DFT results

Within r2SCAN+SOC, LaAg2Sn (P63/mmc) is found to have a density of states within about 0.2 eV of the Fermi level of 0.676 states/eV per atom.
Within HSE06 hybrid DFT, the (110) surface of YScPd2 (Fm-3m) (4.8 Å film) is found to have a density of states within about 0.2 eV of the Fermi level of 0.582 states/eV per atom.
The (100) surface of Mn2Pd3Au6 (C2/m) (8.6 Å film) was studied in WC, where its density of states within about 0.2 eV of the Fermi level equals 0.419 states/eV per atom, its spin polarisation near the Fermi level equals -13.90 % and its largest spin moment on one atom equals 4.369 μB.
The (100) surface of LuFe2Si2 (I4/mmm) (7.7 Å film) was studied in DFT (PBEsol), where its density of states within about 0.2 eV of the Fermi level equals 0.907 states/eV per atom, its spin polarisation near the Fermi level equals -40.47 % and its largest spin moment on one atom equals 1.677 μB.